formula & symmetry & case & method & remark & result \\
\hline
AgGdTe$_2$ & P$\bar{4}$2$_1$m & temperature: 300, grain: 20 & Boltzmann equation in r2SCAN & without scattering by spins & average lattice thermal conductivity at 300 K from the Boltzmann transport equation with r2SCAN 0.98 W/m-K; minimum principal component of κ$_{ph}$(300 K) from the BTE at the r²SCAN level 0.97 W/m-K; max/min LTC anisotropy at 300 K (DFT-r2SCAN + BTE) 1.01; isotropically averaged lattice contribution to the thermal conductivity for a crystallite size of 20 nm at 300 K (DFT, r2SCAN) 0.548 W/m-K \\
Al$_5$P$_3$Se$_3$ & Cm & temperature: 300, grain: 20 & Boltzmann equation in r2SCAN & - & average lattice thermal conductivity at 300 K from the Boltzmann transport equation with r2SCAN 17.36 W/m-K; minimum principal component of κ$_{ph}$(300 K) from the BTE at the r²SCAN level 15.73 W/m-K; max/min LTC anisotropy at 300 K (DFT-r2SCAN + BTE) 1.20; mean relative phonon linewidth at 300 K (BTE, r2SCAN) 0.47 %; coherence fraction κ$_C$/(κ$_P$ + κ$_C$) at 300 K from r2SCAN BTE calculations 0.53 %; isotropically averaged lattice contribution to the thermal conductivity for a crystallite size of 20 nm at 300 K (DFT, r2SCAN) 3.12 W/m-K \\
Be$_2$MgTe$_3$ & Cmc2$_1$ & temperature: 300 & Boltzmann equation in r2SCAN+rVV10 & - & average lattice thermal conductivity at 300 K from the Boltzmann transport equation with r2SCAN 16.99 W/m-K; minimum principal component of κ$_{ph}$(300 K) from the BTE at the r²SCAN level 15.38 W/m-K; max/min LTC anisotropy at 300 K (DFT-r2SCAN + BTE) 1.20; mean relative phonon linewidth at 300 K (BTE, r2SCAN) 0.51 %; coherence fraction κ$_C$/(κ$_P$ + κ$_C$) at 300 K from r2SCAN BTE calculations 0.45 % \\
Ag$_2$CdS$_4$Si & Pc & temperature: 300, grain: 20 & Boltzmann equation in r2SCAN & - & average lattice thermal conductivity at 300 K from the Boltzmann transport equation with r2SCAN 0.50 W/m-K; minimum principal component of κ$_{ph}$(300 K) from the BTE at the r²SCAN level 0.47 W/m-K; max/min LTC anisotropy at 300 K (DFT-r2SCAN + BTE) 1.16; mean relative phonon linewidth at 300 K (BTE, r2SCAN) 5.91 %; coherence fraction κ$_C$/(κ$_P$ + κ$_C$) at 300 K from r2SCAN BTE calculations 29.31 %; isotropically averaged lattice contribution to the thermal conductivity for a crystallite size of 20 nm at 300 K (DFT, r2SCAN) 0.327 W/m-K \\
BiCuTe$_2$ & P3m1 & temperature: 300 & Boltzmann equation in r2SCAN+rVV10 & - & average lattice thermal conductivity at 300 K from the Boltzmann transport equation with r2SCAN 1.43 W/m-K; minimum principal component of κ$_{ph}$(300 K) from the BTE at the r²SCAN level 1.12 W/m-K; max/min LTC anisotropy at 300 K (DFT-r2SCAN + BTE) 1.41; mean relative phonon linewidth at 300 K (BTE, r2SCAN) 4.26 %; coherence fraction κ$_C$/(κ$_P$ + κ$_C$) at 300 K from r2SCAN BTE calculations 5.35 % \\
Be$_2$CuGaS$_4$ & I$\bar{4}$ & temperature: 300 & Boltzmann equation in r2SCAN & - & average lattice thermal conductivity at 300 K from the Boltzmann transport equation with r2SCAN 16.21 W/m-K; κ$_{lat}$ along the lowest-conductivity axis (T = 300 K, r²SCAN) 16.19 W/m-K; maximum-to-minimum directional phonon thermal conductivity ratio at 300 K from the r²SCAN functional 1; mean phonon Γ/ω (r2SCAN, 300 K) 0.9 %; coherence fraction κ$_C$/(κ$_P$ + κ$_C$) at 300 K from r2SCAN BTE calculations 0.58 % \\
SrZn2N2 & P-3m1 & temperature: 300, grain: 1 & Boltzmann equation in r2SCAN & - & average lattice thermal conductivity at 300 K from the Boltzmann transport equation with r2SCAN 8.59 W/m-K; minimum principal component of κ$_{ph}$(300 K) from the BTE at the r²SCAN level 8.43 W/m-K; max/min LTC anisotropy at 300 K (DFT-r2SCAN + BTE) 1.06; mean relative phonon linewidth at 300 K (BTE, r2SCAN) 3.22 %; coherence fraction κ$_C$/(κ$_P$ + κ$_C$) at 300 K from r2SCAN BTE calculations 2.77 %; κ$_l$,avg at T = 300 K and grain size d = 1 nm from r²SCAN Boltzmann transport calculations 1.06 W/m-K \\
ordered Mg$_{0.75}$Zn$_{0.25}$Te & P$\bar{4}$3m & temperature: 300, grain: 1000 & Boltzmann equation in r2SCAN+rVV10 & - & average lattice thermal conductivity at 300 K from the Boltzmann transport equation with r2SCAN 11.03 W/m-K; minimum principal component of κ$_{ph}$(300 K) from the BTE at the r²SCAN level 11.03 W/m-K; max/min LTC anisotropy at 300 K (DFT-r2SCAN + BTE) 1.00; mean relative phonon linewidth at 300 K (BTE, r2SCAN) 0.96 %; coherence fraction κ$_C$/(κ$_P$ + κ$_C$) at 300 K from r2SCAN BTE calculations 1.48 %; κ$_l$,avg at T = 300 K and grain size d = 1000 nm from r²SCAN Boltzmann transport calculations 8.51 W/m-K \\